Task: estimate the DFT-PBEsol result for a neutral Bi vacancy in Ca2BiO4 (space group Fd-3m) (56-atom cell, from the pure elements).
Answer: ΔE_f 6.39 eV

Q: What does hybrid DFT (HSE06) give for Ni_Cu (14-fold site) in Cu17In2 (space group R-3m, #166) (site fraction 1/34) (remark: doubtful: this method may have relaxed the cell to another structure than the given one)?
A: The near-Fermi-level density of states (DOS, window half-width ≈ 0.4 eV) is 0.237 states/eV per atom.

Task: estimate the DFT-PBEsol result for the (001) surface plane of V2Mo13 (space group P-1, #2) (film thickness 12.7 Å).
Answer: near-Fermi-level density of states (DOS, window half-width ≈ 0.2 eV) 0.788 states/eV per atom

Task: estimate the DFT-PBEsol result for V_H^0 (site 2 of 3) in RbCaH6N3 (space group C2/c, #15) (44-atom supercell, elemental reference states).
Answer: ΔE_f 2.49 eV

Q: What does HISS give for the (010) surface plane of Co4PdNi (space group Amm2, #38) (film thickness 7.6 Å)?
A: The computed band gap is 0.00 eV.

Q: What does BEEF-vdW give for V_S^0 in NbW3S2Se6 (space group Imm2, #44) (24 atoms per supercell)?
A: The near-Fermi-level density of states (DOS, window half-width ≈ 0.4 eV) is 0.224 states/eV per atom.

Q: What does optB86b-vdW give for a neutral Mg vacancy in Mg2Pt9Sb (space group P4/mmm) (24-atom cell, from the pure elements) (remark: doubtful: it includes the strain energy of another functional's geometry)?
A: The ΔE_f is 3.47 eV.

Q: What does PET-OMat-S (machine-learned potential) give for Si2CSn (space group P2/m, #10)?
A: The formation energy is 0.41 eV per atom.

Task: estimate the DD-r2SCANH result for Sn substituting for Pb (site 1 of 4) in Pb7Se2Te5 (space group P-1) (1 in 14).
Answer: computed maximum gap around the Fermi energy 0.893 eV and computed E_gap (HOMO-LUMO) 0.893 eV

Task: estimate the DFT (LDA) result for Cr_Sn^0 in ZnCr2SnO6 (space group R3, #146) (40-atom supercell, elemental reference states) (remark: doubtful: it includes the strain energy of another functional's geometry).
Answer: ΔE_f -0.10 eV

Q: What does AM05 give for Cu_i^0 in Sr4PbO5 (space group I4, #79) (30-atom supercell, elemental reference states) (remark: doubtful: it includes the strain energy of another functional's geometry)?
A: The ΔE_f is 3.91 eV.

Q: What does hybrid DFT (HSE06) give for Ir_Si (site 1 of 3) in β′-Mg9Si5 (site fraction 1/10)?
A: The near-Fermi-level density of states (DOS, window half-width ≈ 0.4 eV) is 0.217 states/eV per atom.

Task: estimate the hybrid DFT (HSE06) result for PtAu3In2 (space group C2/m, #12).
Answer: near-Fermi-level density of states (DOS, window half-width ≈ 0.4 eV) 0.278 states/eV per atom

Task: estimate the WC result for a (110)-oriented film of MoCr (about 10 Å thick, with iron in place of the outermost chromium) (remark: doubtful).
Answer: magnetization M 0.13 μB/atom

Q: What does DFT (r2SCAN) give for LaPd9In2 (space group P4/mmm, #123)?
A: The near-Fermi-level density of states (DOS, window half-width ≈ 0.4 eV) is 0.601 states/eV per atom.

Task: estimate the PBEsol+D3(BJ) result for the (100) surface plane of Rb2HOBr (space group P2_1/m, #11) (film thickness 13.1 Å).
Answer: EA 1.20 eV

Task: estimate the DFT (r2SCAN) result for CoNiCu2 (space group P2/m, #10).
Answer: near-Fermi-level density of states (DOS, window half-width ≈ 0.4 eV) 0.639 states/eV per atom, degree of spin polarisation around E_F -52.93 % and maximum spin magnetic moment on a single atom 1.927 μB

Q: What does PET-OMat-S (machine-learned potential) give for Sr4Ca4Mg3Ag (space group P1)?
A: The θ_D from elastic constants is 161.2 K.

Q: What does DFT-PBEsol give for the (110) surface plane of Fe7Co (space group Fmmm, #69) (film thickness 5.9 Å) (remark: doubtful)?
A: The vacuum work function is 5.30 eV.

Task: estimate the DFT (LDA) result for InAl2As3 (space group Cc, #9).
Answer: computed maximum gap around the Fermi energy 1.108 eV and computed E_gap (HOMO-LUMO) 1.108 eV

Q: What does MACE-MPA-0 (machine-learned potential) give for TaNb3Mn2Ru6 (space group I4mm, #107)?
A: The average volume per atom is 15.4 A^3/atom.

Q: What does hybrid DFT (HSE06) give for a neutral Ga vacancy (site 3 of 3) in Mg6InGa5 (space group C2/m) (24-atom cell)?
A: The near-Fermi-level density of states (DOS, window half-width ≈ 0.4 eV) is 0.332 states/eV per atom.

Task: estimate the DFT-PBEsol result for Mg3Pb3Cu4In4 (space group C2/m, #12).
Answer: near-Fermi-level density of states (DOS, window half-width ≈ 0.4 eV) 0.341 states/eV per atom and mixing enthalpy with respect to Cmmm Mg3Cu2In2 and Cmmm Pb3Cu2In2 -16.69 meV/atom

Q: What does DFT-PBEsol give for a vanadium-for-Nb substitution in B-Nb2O5 (site fraction 1/8)?
A: The substitution energy is 1.60 eV.